First-principles data

According to RPBE//rev-vdW-DF2, the reaction Rh(cod)(Cp)* → Rh(cyclo[CH2CH2CHCHCH2CHCHCH])(Cp)* + H* on Rh(111) precovered with 7.6 O per nm² (1.57 nm² cell, cod: 1,5-cyclooctadiene) (remark: the layer rearranges into a higher form than its reference, and a lower one may exist; the search may have missed a lower arrangement of the layer; any barrier to entering the layer is left out) has a transition-state energy referenced to the vapour-phase reactant of 0.92 eV. According to RPBE//rev-vdW-DF2, the reaction NH3* → NH2* + H* on Ru(0001) precovered with 5.9 NH per nm² (1.02 nm² cell) (remark: any barrier to entering the layer is left out) has a transition-state energy referenced to the vapour-phase reactant of 0.96 eV. At the RPBE//rev-vdW-DF2 level, on Ni(111), the step SiH₃OC(CH₃)(CHC(CH₃)(O))(a) → acac(a) + SiH₃(a) (acac: acetylacetonate) (remark: the path may rise further; it probably has a faster way to split; only an estimate, as no saddle converged) shows a transition-state energy referenced to the vapour-phase reactant of 0.70 eV. At the RPBE//rev-vdW-DF2 level, the loss of one H atom from adsorbed NH₃ to the Mo(110) surface, leaving NH₂* and H*, at a chlorine precoverage of 5.3 atoms per nm² (1.12 nm² cell) (remark: the layer rearranges into a higher form than its reference, and a lower one may exist; any barrier to entering the layer is left out) shows a transition-state energy referenced to the vapour-phase reactant of 0.77 eV. According to rev-vdW-DF2, the reaction AlH2(acac)* → AlH2* + acac* on Al-terminated θ-CuAl2(001) (acac: acetylacetonate) (remark: this method missed its lab check; DFT didn't follow the whole path) has a transition-state energy referenced to the vapour-phase reactant of -1.24 eV. According to rev-vdW-DF2, the reaction Al(CH2CHCH2)(N(CH3)2)2* → Al(N(CH3)2)2* + CH2CHCH2* on Al/Co-terminated CoAl(110) (remark: this method missed its lab check) has a transition-state energy referenced to the vapour-phase reactant of -2.89 eV. According to RPBE//rev-vdW-DF2, the reaction Pt(CH3)3(Cp)* → Pt(CH2)(CH3)2(Cp)* + H* on Si-terminated PtSi(011) (axes b < a < c) has a transition-state energy referenced to the vapour-phase reactant of 1.46 eV. According to RPBE//rev-vdW-DF2, CH₃CH₂CH₂CH₃* dissociation to CH₃CH₂CH₂CH₂* + H* over the hexagonal MoSi₂(101̄1) surface with Si termination has a transition-state energy referenced to the vapour-phase reactant of 1.87 eV. At the optB88-vdW//rev-vdW-DF2 level, the elementary step H₂O* → OH* + H* on the Al termination of RuAl(100) at 20.5 nm⁻² O precoverage (1.07 nm² cell) (remark: the same calculation in rev-vdW-DF2 missed its lab check on clean surfaces' barriers; the layer has a lower arrangement that the search missed; the barrier may be too high, as the path starts above the reactants' lowest state; the surface itself rearranges; the layer rearranges into a higher form than its reference, and a lower one may exist; may include a further rebuilding of the surface) shows a transition-state energy referenced to the vapour-phase reactant of 0.80 eV and a ΔEa,app (covered − clean), with gas-phase reference states of 1.01 eV. At the RPBE//rev-vdW-DF2 level, the elementary step SiCl₃I* + * → SiCl₂I* + Cl* on tetragonal WSi₂(112) with Si termination shows a transition-state energy referenced to the vapour-phase reactant of 0.89 eV. At the r2SCAN+rVV10//rev-vdW-DF2 level, bond scission in adsorbed HCN yielding CN* + H* on the Si/Ti-terminated (131) plane of the C54 polymorph of TiSi₂ (Miller indices for a < b < c) (remark: the same calculation in rev-vdW-DF2 missed its lab check) shows a transition-state energy referenced to the vapour-phase reactant of -1.45 eV. At the rev-vdW-DF2 level, the elementary step Si₂H₆* → 2 SiH₃* on TiSi(210) with Si termination (indexed with b < c < a) (remark: this method missed its lab check) shows a transition-state energy referenced to the vapour-phase reactant of -1.39 eV. According to RPBE//rev-vdW-DF2, loss of one Cl atom from adsorbed SiHCl₃ to the surface, forming SiHCl₂* and Cl*, on Si-terminated Mo₃Si(110) (remark: DFT didn't follow the whole path) has a transition-state energy referenced to the vapour-phase reactant of 0.29 eV. At the RPBE//rev-vdW-DF2 level, the dissociation of adsorbed SiCl₃I into adsorbed SiCl₃ and adsorbed I on the Ru/Si-terminated (110) surface of CsCl-type RuSi shows a transition-state energy referenced to the vapour-phase reactant of 0.93 eV. According to RPBE//rev-vdW-DF2, the reaction Al(N(CH3)2)2(acac)* → Al(N(CH3)2)2* + acac* on Al/Rh-terminated RhAl(110) (acac: acetylacetonate) (remark: the saddle has no imaginary mode on a rigid slab; the barrier may be too low, as DFT didn't follow the whole path; a much lower path may exist) has a transition-state energy referenced to the vapour-phase reactant of 1.86 eV. According to RPBE//rev-vdW-DF2, the reaction Ni(iPr-amd)2* → Ni(CH3CH(CH3)NC(CH3)NC(CH3)CH3)(iPr-amd)* + H* on Al/Ni-terminated NiAl(110) (iPr-amd: N,N'-diisopropylacetamidinate) has a transition-state energy referenced to the vapour-phase reactant of 2.22 eV. According to optB88-vdW//rev-vdW-DF2, loss of one H atom from adsorbed SiHI₃ to the surface, forming SiI₃* and H*, on Si-terminated NbSi₂(101̄2) (remark: the same calculation in rev-vdW-DF2 missed its lab check; the path may rise further; only an estimate, as no saddle converged) has a transition-state energy referenced to the vapour-phase reactant of -1.31 eV. According to RPBE//rev-vdW-DF2, the reaction Al(CH3CH(CH2)CH3)2(CH3)* → Al(CH3CH(CH2)CH3)(CH3)* + CH3CH(CH2)CH3* on Al-terminated γ-TiAl(110) has a transition-state energy referenced to the vapour-phase reactant of 0.29 eV. According to r2SCAN+rVV10//rev-vdW-DF2, the reaction N2H4* → 2 NH2* on Ir(111) precovered with 1.9 (MeCp) per nm² (1.61 nm² cell) (remark: the same calculation in rev-vdW-DF2 missed its lab check on clean surfaces' barriers; any barrier to entering the layer is left out) has a transition-state energy referenced to the vapour-phase reactant of -1.10 eV. According to RPBE//rev-vdW-DF2, the reaction Ti(N(CH3)2)3(Cp)* → Ti(cyclo[CCHCHCHCH])(N(CH3)2)3* + H* on N/Ti-terminated TiN(100) has a transition-state energy referenced to the vapour-phase reactant of 2.74 eV. According to RPBE//rev-vdW-DF2, the reaction Al(CH3)2Cl* → Al(CH3)Cl* + CH3* on Co(0001) (remark: it probably has a faster way to split; only an estimate, as no saddle converged; a reactant or product has no intact minimum) has a transition-state energy referenced to the vapour-phase reactant of 0.74 eV. At the RPBE//rev-vdW-DF2 level, SiH₂I₂_ad → SiH₂I_ad + I_ad on δ-Ni₂Si (100) (Ni-terminated, axes b < a < c) (remark: it probably has a faster way to split) shows a transition-state energy referenced to the vapour-phase reactant of -1.08 eV. At the RPBE//rev-vdW-DF2 level, loss of one H atom from adsorbed CH₃CH₂CH₃ to the surface, forming CH₃CHCH₃* and H*, on Si-terminated NiSi₂(111) shows a transition-state energy referenced to the vapour-phase reactant of 1.93 eV. At the RPBE//rev-vdW-DF2 level, the surface reaction CH₃CH₂CH₂CH₃_ads → CH₃CH₂CH₂CH₂_ads + H_ads on CoSi(100), Co/Si termination (remark: the barrier may be too low, as DFT didn't follow the whole path) shows a transition-state energy referenced to the vapour-phase reactant of 1.09 eV. At the optB88-vdW//rev-vdW-DF2 level, the reaction Al(acac)(CH3)2* → Al(CH3)2* + acac* on Al/Ir-terminated IrAl(110) (acac: acetylacetonate) (remark: the same calculation in rev-vdW-DF2 missed its lab check; the saddle has no imaginary mode on a rigid slab; the barrier may be far too high, as the path may not begin at the reactant's lowest pose; DFT didn't follow the whole path) shows a transition-state energy referenced to the vapour-phase reactant of -0.42 eV. According to RPBE//rev-vdW-DF2, the reaction BH2N(C(CH3)(NCH(CH3)2))(CH(CH3)2)* → BHN(C(CH3)(NCH(CH3)2))(CH(CH3)2)* + H* on Cu(111) has a transition-state energy referenced to the vapour-phase reactant of 1.51 eV.